First-principles data

CsFe2F6 (C2/m) was studied in r2SCAN+U, where its Fe–F nearest-neighbor distance equals 1.93 Å and its Cs–F nearest-neighbor distance equals 3.15 Å. olivine manganese(III) orthophosphate was studied in r2SCAN+U, where its P–O nearest-neighbor distance equals 1.52 Å and its Mn–O nearest-neighbor distance equals 1.86 Å. Within DFT-r2SCAN, InNb6Te8 (P-6) is found to have a Nb–Te nearest-neighbor distance of 2.79 Å and an In–Te nearest-neighbor distance of 3.37 Å. Within r2SCAN+rVV10, K6CoSe4 (P63mc) is found to have a Co–Se nearest-neighbor distance of 2.48 Å and a K–Se nearest-neighbor distance of 3.22 Å. Within DFT-r2SCAN, rhombohedral InPd6Ba2Si (R-3m, no. 166) is found to have a Pd–Si nearest-neighbor distance of 2.37 Å, a Pd–In nearest-neighbor distance of 2.67 Å and a Ba–Pd nearest-neighbor distance of 3.32 Å. Sr3CuNb2O9 (C2/m) was studied in r2SCAN+U, where its Nb–O nearest-neighbor distance equals 1.89 Å, its Cu–O nearest-neighbor distance equals 1.96 Å and its Sr–O nearest-neighbor distance equals 2.59 Å. tetragonal InHfAu2 (P4/mmm, no. 123) was studied in DFT-r2SCAN, where its Au–Hf nearest-neighbor distance equals 2.91 Å and its Au–In nearest-neighbor distance equals 3.01 Å. orthorhombic Sn2InTe3 (Immm, no. 71) was studied in r2SCAN+rVV10, where its In–Te nearest-neighbor distance equals 3.13 Å and its Sn–Te nearest-neighbor distance equals 3.13 Å. trigonal MoPbNaF6 (P-31c, no. 163) was studied in r2SCAN+U, where its Mo–F nearest-neighbor distance equals 2.07 Å, its Na–F nearest-neighbor distance equals 2.27 Å and its Pb–F nearest-neighbor distance equals 2.47 Å. tetragonal Fe2MoV5 (I4/mmm, no. 139) was studied in DFT-r2SCAN, where its V–Fe nearest-neighbor distance equals 2.57 Å, its V–Mo nearest-neighbor distance equals 2.57 Å and its dNN(V–V) equals 2.57 Å. Within DFT-r2SCAN, rhombohedral V3GaFeSe8 (R3m, no. 160) is found to have a Fe–Se nearest-neighbor distance of 2.40 Å, a Ga–Se nearest-neighbor distance of 2.41 Å and a V–Se nearest-neighbor distance of 2.44 Å. tetragonal PtPd2Mg2Sc5 (P4/mbm, no. 127) was studied in DFT-r2SCAN, where its Sc–Pd nearest-neighbor distance equals 2.68 Å, its Sc–Pt nearest-neighbor distance equals 2.82 Å and its Mg–Pd nearest-neighbor distance equals 3.03 Å.